Computed values

- hydroxylated wurtzite ZnO(0001) (5.6 bridging OH/nm²), surface Zn atom (bonded to 3 O, and to O of the adsorbate; 1.3 Å below the adsorbate-free surface's top heavy atom) beside the adsorbed product of the step O-H* + Sn(OMe)4 → O-Sn(OMe)3* + MeOH, 0.92 nm⁻² coverage: HSE06 ΔSCF on r²SCAN+rVV10 geometries (remark: its lab check passed, but had no case like this; the slab has an unscreened polarization field; the slab's own field lowers the top's lines by roughly 0.2 eV against the substrate's; its calibration, in a metal, may not carry over; the product may have lower forms) core-level Zn 2p3/2 binding energy (from the vacuum level of the adsorbate-free surface, calibrated to one measured line) 1024.44 eV